DFT results

Pt/Rh/Pt(111) at +2% strain / our DFT code (PBE) / lowest ΔE for place exchange with the second layer: 0.29 eV / offset of OH above the linear scaling relation: 0.19 eV / overpotential for O₂ reduction: 0.775 V / η_HER: 0.23 V
Cu(111) at 300 °C and 100 Pa / VASP (RPBE) / lowest ΔE for place exchange with the second layer: 0.00 eV / forward barrier of the O + H step: 1.05 eV / log10 t_clean (t_clean in seconds): -0.99
Au3Pd/Pd/Re(0001) at +2% strain, 150 °C / VASP (RPBE) / lowest ΔE for place exchange with the second layer: 0.73 eV / ΔE for CO adsorption: -0.731 eV / frequency of the M–CO stretching mode for atop-bound CO: 385 cm⁻¹ / C–O stretching mode of atop-bound CO: 2069 cm⁻¹
Pt3Ge on Ru(0001) at 150 °C and −2% strain / VASP (RPBE) / lowest ΔE for place exchange with the second layer: 0.94 eV / frequency of the M–CO stretching mode for atop-bound CO: 455 cm⁻¹ / C–O stretching mode of atop-bound CO: 2076 cm⁻¹ / thermal desorption temperature: 221 K / CO* coverage: 0.001 ML
Pt/Ru(0001) overlayer system at 150 °C with −2% applied strain / VASP (RPBE) / lowest ΔE for place exchange with the second layer: 0.44 eV / frequency of the M–CO stretching mode for atop-bound CO: 504 cm⁻¹ / C–O stretching mode of atop-bound CO: 2082 cm⁻¹ / thermal desorption temperature: 297 K / CO* coverage: 0.20 ML
Os(0001) with a lattice strain of +1% (25 °C, 1000 Pa) / our DFT code (PBE) / lowest ΔE for place exchange with the second layer: 0.00 eV / forward barrier of the O + H step: 1.61 eV / energy barrier for the OH + H reaction: 0.82 eV
Rh/Ru(0001) at −2% strain / our DFT code (PBE) / lowest ΔE for place exchange with the second layer: 0.32 eV / offset of OH above the linear scaling relation: 0.01 eV / overpotential for O₂ reduction: 1.23 V / η_HER: 0.21 V
+2% strained Ir3Ru/Ru(0001) surface / our DFT code (PBE) / lowest ΔE for place exchange with the second layer: 0.28 eV / offset of OH above the linear scaling relation: 0.13 eV / overpotential for O₂ reduction: 1.21 V / η_HER: 0.22 V